r²SCAN predicts that lanthanum interstitial in amorphous CaMgSi2O6 (charge state +3, averaged over cells) (remark: a learned potential made the glass) has a Bader charge of La at the transition state of migration of 2.24 e, a total spin magnetic moment at the top of the migration barrier of 0.0 μ_B, a nearest-neighbour distance of La at the migration saddle point of 2.27 angstrom and a strain energy of the glass at the transition state of migration of 7.21 eV. r²SCAN predicts that La dissolved interstitially in a-SiCN:H with 21% H (charge state 0, ground-state site in each structural model, averaged over models) (remark: the glass is a bond-switching model; the guest binds to a flaw of the glass in some cells) has a Bader partial charge of lanthanum of 1.81 e and a total spin moment of the cell of 1 μ_B.